{"compound": "intermediate state in Ge-O bond cleavage by HF(aq) in GeO₂ modeled as the cluster Ge(OH)₃-OGe(OH)₃", "system": "4 further explicit waters, etchant at 1 mol/L, associative path; at this point: adduct", "method": "B3LYP-D4/C-PCM", "internuclear distance of the scissile Ge–O bond to the leaving group [Å]": 1.889, "interatomic distance between Ge and F in the new bond [Å]": 1.879, "angle of the new bond relative to the bond to the leaving group [deg]": 179}
{"compound": "second transition state in the aqueous cleavage of the Ge-O bond of Ge(OH)3-OSiH3 (a cluster model of SiGe's oxide) by H3PO4", "system": "4 further explicit waters, etchant at 1 mol/L, associative path; at this point: H transfer", "method": "B3LYP-D4/C-PCM", "internuclear distance of the scissile Ge–O bond to the leaving group [Å]": 2.044, "modulus of the imaginary frequency ωi [1/cm]": 393}
{"compound": "transition state in the aqueous cleavage of the Ge-O bond of Ge(GeH3)2(OH)-OGeH3 (a cluster model of germanium's native oxide) by water", "system": "3 further explicit waters, in pure water, direct path with no adduct; at this point: Ge-O forms, Ge-O breaks and 2 H transfers", "method": "B3LYP-D4/C-PCM", "internuclear distance of the scissile Ge–O bond to the leaving group [Å]": 2.266, "modulus of the imaginary frequency ωi [1/cm]": 959, "r(Ge–O, forming) [Å]": 2.104, "angle between the forming bond and the leaving-group bond [deg]": 171}
{"compound": "intermediate in the aqueous cleavage of the Ge-O bond of Ge(GeH3)(OH)2-OGeH3 (a cluster model of germanium's native oxide) by HCl", "system": "3 further explicit waters, etchant at 1 mol/L, its parts already together, associative path; at this point: adduct", "method": "B3LYP-D4/C-PCM", "internuclear distance of the scissile Ge–O bond to the leaving group [Å]": 1.995, "interatomic distance between Ge and Cl in the new bond [Å]": 2.494, "angle of the new bond relative to the bond to the leaving group [deg]": 173}